formula; case; method; remark; E_segr vs the same defect in bulk RuAl (<0 = bound) [eV]
diffusion of the Al vacancy along the coincidence interface of RuAl(110) with Ta-terminated WC-type TaN(0001); coincidence-site match of 6:10 surface cells, θ = 24.7°, TaN strain 1.6%, -0.5%; r2SCAN meta-GGA; "this method missed its lab check; an idealized interface; not relaxed in its magnetic state"; -1.02
Al self-interstitial diffusion along the Σ3 (111)[1-10] symmetric tilt GB in CsCl-type RuAl; -; r2SCAN meta-GGA; "not checked against measurements; the defect's lowest form includes an antisite, and might come apart"; -3.91